DFT results

Calculations on Al$_7$Ag (space group Fmmm) with DFT-PBEsol yield an electron-phonon resistivity at 300 K of 6 μΩ-cm.
Calculations on Ge2Si7C (space group R3m) with vdW-DF3-opt2 (remark: doubtful: it includes the strain energy of another functional's geometry) yield a formation enthalpy of 0.2 eV/atom.